First-principles data

Within r²SCAN+rVV10 shifted to the HSE06 gap, RbScP2S6 (space group Fdd2) is found to have a refractive index at 589 nm (along a) of 2.12, a refractive index at 589 nm (along b) of 2.15 and a refractive index at 589 nm (along c) of 2.28.

Pb₂Se₅ (space group P1) was studied in r²SCAN+rVV10 shifted to the HSE06 gap, where its refractive index at 589 nm (at 45° from b) equals 3.58, its refractive index at 589 nm (at 15° from a) equals 4.63 and its refractive index at 589 nm (at 39° from c) equals 4.83.

Within r²SCAN+rVV10 shifted to the HSE06 gap, C₇H₆Cl₂O₃S (space group P-1) is found to have a refractive index at 589 nm (at 29° from c) of 1.68, a refractive index at 589 nm (at 45° from b) of 1.73 and a refractive index at 589 nm (at 46° from a) of 1.78.

Within r²SCAN shifted to the HSE06 gap + spin-orbit coupling, KNaBi₂Cl₈ (space group P2/m) is found to have a refractive index at 589 nm (at 35° from a) of 1.95, a refractive index at 589 nm (along b) of 2.08 and a refractive index at 589 nm (at 38° from c) of 2.13.

C₉H₈N₂O₆ (space group P-1) was studied in r²SCAN+rVV10 shifted to the HSE06 gap, where its refractive index at 589 nm (at 56° from c) equals 1.57, its refractive index at 589 nm (at 26° from b) equals 1.94 and its refractive index at 589 nm (at 36° from c) equals 2.10.

Within r²SCAN shifted to the HSE06 gap, Ag₃PoF₇ (space group Cm) is found to have a refractive index at 589 nm (nearly perpendicular to the bc plane) of 1.79, a refractive index at 589 nm (along b) of 1.80 and a refractive index at 589 nm (at 5° from c) of 1.83.

Within r²SCAN shifted to the HSE06 gap, KPH₂S₂ (space group C2/c) is found to have a refractive index at 589 nm (at 42° from c) of 1.70, a refractive index at 589 nm (along b) of 1.78 and a refractive index at 589 nm (at 14° from a) of 1.98.

Within r²SCAN+U shifted to the HSE06 gap, YU₂O₆ (space group Imm2) is found to have a refractive index at 589 nm (along a) of 1.95, a refractive index at 589 nm (along b) of 1.94 and a refractive index at 589 nm (along c) of 2.25.

Within r²SCAN shifted to the HSE06 gap, Rb2ScIO6 (space group R-3m) is found to have a refractive index at 589 nm (across c) of 1.85 and a refractive index at 589 nm (along c) of 1.91.

CaFeF₆ (space group P-1) was studied in r²SCAN+U shifted to the HSE06 gap, where its refractive index at 589 nm (at 35° from b) equals 1.65, its refractive index at 589 nm (at 49° from a) equals 1.73 and its refractive index at 589 nm (at 21° from c) equals 1.78.

MgTeCl₆ (space group C2/m) was studied in r²SCAN+rVV10 shifted to the HSE06 gap, where its refractive index at 589 nm (along b) equals 2.20, its refractive index at 589 nm (at 32° from a) equals 2.30 and its refractive index at 589 nm (at 50° from c) equals 2.31.

NaAc₃Mn₂O₉ (space group P-3m1) was studied in r²SCAN+U shifted to the HSE06 gap, where its refractive index at 589 nm (across c) equals 2.29 and its refractive index at 589 nm (along c) equals 2.28.